TbFe2B2 (#139), ISPIN = 1 by DFT (r2SCAN) → average volume per atom 12.2 Å³/atom